{"compound": "a-InGaZnO (In:Ga:Zn = 1:2:1)", "system": "In atom (with a share of the trapped electrons; neighbours O at 2.14, 2.20, 2.25, 2.26 and 2.27 Å; nearest metal Ga at 2.81 Å; 2.0 Å from the defect) at an O vacancy with one H 3.9 Å away (charge -1; as H on metal; the missing O was bonded to 1 In, 2 Ga and 1 Zn; the metals nearest to the vacant site are Ga at 1.8 Å, In at 2.0 Å, In at 2.2 Å, Zn at 2.5 Å and In at 3.2 Å)", "method": "r2SCAN", "remark": "a learned potential made the glass; the structure isn't a minimum in HSE06; metals trap two of the electrons, and in HSE06 such forms are almost never as stable as charge +1", "gain of s electrons in the atom's sphere (relative to the same atom without the defect)": 0.05}